DFT results

uncovered (111) face of aluminum, C atom (in C3H9Si; bonded to 3 H and Si; one of 3 alike) of the adsorbed product of the step SiMe3(NMe2) → SiMe3* + NMe2*, coverage 0.91 per nm²; r2SCAN ΔSCF on r2SCAN+rVV10 geometries (remark: not checked against measurements; the product may have lower forms); initial-state C 1s CLS (ref.: C bonded to 3 H and Si in gas-phase DMATMS, work function Φ of the adsorbate-free surface added) 0.29 eV
SiO$_2$ on 4H-SiC(0001) and (000-1), C atom (bonded to 4 Si at 1.79 to 1.86 Å; 2.5 Å from the defect's centre; 1.6 Å into the 4H-SiC from the interface at the Si face (0001) of 4H-SiC) at a C dangling bond (backed by three Si, a C adatom over a second-layer C) with N in place of the C (charge -1; spin moment 1 μB; 0.3 Å into the amorphous SiO2 from the interface at the Si face (0001) of 4H-SiC) in a stack; PBEsol ΔSCF on HSE06 geometries (remark: atoms' shifts narrowly missed their lab check; one small model of the interface; its carriers may lie in a trap of the stack's own; atoms move off their sites); C 1s binding energy shift due to initial-state effects, relative to the line averaged over the 4H-SiC interior before the defect is introduced -1.26 eV; total minus initial-state C 1s core-level shift, both referenced to the mean line inside defect-free 4H-SiC 0.10 eV
uncovered (111) face of copper, C atom (bonded to 3 H and C; one of 6 alike) of intact adsorbed W(NtBu)2(NMe2)2, coverage 0.67 per nm²; r2SCAN ΔSCF on r2SCAN+rVV10 geometries (remark: not checked against measurements); initial-state part of the C 1s shift (relative to C bonded to 3 H and C in gaseous W(NtBu)2(NMe2)2, after adding the adsorbate-free surface's work function) 1.60 eV